DFT results

PBE+D3 predicts that AuInF4 in Cmmm (remark: doubtful: it includes the strain energy of another functional's geometry) has a formation energy from the elements of -1.65 eV/atom.
LDA gives Ge2PbSi in P3m1 (remark: doubtful: it includes the strain energy of another functional's geometry) a formation energy from the elements of 0.27 eV/atom.
PBEsol gives Au2In3Sb in R3m a formation energy from the elements of -0.18 eV/atom.
rev-vdW-DF2 gives SnMoSe4 in P3m1 a formation energy from the elements of -0.28 eV/atom.
LAK gives BaBi2 in Cmcm (remark: doubtful: it includes the strain energy of another functional's geometry) a formation energy from the elements of -0.61 eV/atom.
PBEsol gives Ta3Te8V in P3m1 (remark: doubtful: it includes the strain energy of another functional's geometry) a formation energy from the elements of -0.31 eV/atom.
MACE-MPA-0 (machine-learned potential) predicts that Al2Mn2PbSi in P4mm has a formation energy from the elements of 0.01 eV/atom.
TPSS predicts that AuInSb2 in P3m1 (remark: doubtful: it includes the strain energy of another functional's geometry) has a formation energy from the elements of 0.13 eV/atom.
PBE+D3(BJ) gives CdO4SnZn2 in Pm (remark: doubtful: it includes the strain energy of another functional's geometry) a formation energy from the elements of -1.23 eV/atom.
PET-OMAD-S (machine-learned potential) predicts that ordered Al0.875Ga0.125N in P3m1 has a formation energy from the elements of -1.38 eV/atom.
SevenNet-0 (machine-learned potential) gives Mg10AlBi in C2 a formation energy from the elements of -0.01 eV/atom.
PBEsol predicts that Ge15C in Amm2 (remark: doubtful: it includes the strain energy of another functional's geometry) has a formation energy from the elements of 0.15 eV/atom.
PET-OMAD-S (machine-learned potential) predicts that GaHgOs2Zn4 in R-3m has a formation energy from the elements of 0.37 eV/atom.
LDA gives L12 MnPt3 a formation energy from the elements of -0.21 eV/atom.
PBEsol predicts that O5SbTa in Cmmm has a formation energy from the elements of -1.75 eV/atom.
PBE gives CGe2Pb2Sn in P3m1 a formation energy from the elements of 0.64 eV/atom.
r²SCAN gives As2Mg4O9 in P-3c1 (P-3c1 chemical order, 50% hetero-pairs) (remark: doubtful: it includes the strain energy of another functional's geometry) a formation energy from the elements of -2.26 eV/atom.
LDA gives Ge2MgMnN4 in Cm (remark: doubtful: it includes the strain energy of another functional's geometry) a formation energy from the elements of -0.26 eV/atom.
r²SCAN gives Sb2Se3 in P21/m a formation energy from the elements of -0.25 eV/atom. As measured, Sb2Se3 (orthorhombic, Pnma) has a formation enthalpy of -127.6 kJ/mol (298 K).
PET-OMAD-S (machine-learned potential) predicts that AlAsGa2P4 in P-4m2 has a formation energy from the elements of -0.16 eV/atom.
PET-OMat-S (machine-learned potential) predicts that Pd3Cu3Sn2 in R3m has a formation energy from the elements of -0.26 eV/atom.
PET-OMat-S (machine-learned potential) predicts that CrTi4NbN6 in P-3m1 has a formation energy from the elements of -1.42 eV/atom.
PET-OMat-S (machine-learned potential) predicts that CdCu2Pb in Fm-3m has a formation energy from the elements of 0.23 eV/atom.
SevenNet-l3i5 (machine-learned potential) predicts that HfO8SiTi2 in P2/m has a formation energy from the elements of -2.98 eV/atom.
MACE-MPA-0 (machine-learned potential) gives CeTi2Sn2Sb in P4mm a formation energy from the elements of -0.27 eV/atom.
r2SCAN+rVV10 gives ReSTe3W in P3m1 a formation energy from the elements of -0.06 eV/atom.
LDA gives TaW in R-3m (remark: doubtful: it includes the strain energy of another functional's geometry) a formation energy from the elements of -0.06 eV/atom.
LDA predicts that perovskite-type NbO3Rb in Amm2 has a formation energy from the elements of -2.94 eV/atom.
PBEsol gives CoMgO2 in P3m1 (remark: not the ground state) a formation energy from the elements of -1.64 eV/atom.
revPBE+D3(BJ) gives ordered Ga0.75In0.25As in Cm (remark: doubtful: it includes the strain energy of another functional's geometry) a formation energy from the elements of -0.22 eV/atom.
LDA predicts that AlB3P4 in C2/m (remark: doubtful: it includes the strain energy of another functional's geometry) has a formation energy from the elements of 0.07 eV/atom.
MACE-MPA-0 (machine-learned potential) gives Ge2ZrTiO6 in Amm2 a formation energy from the elements of -2.34 eV/atom.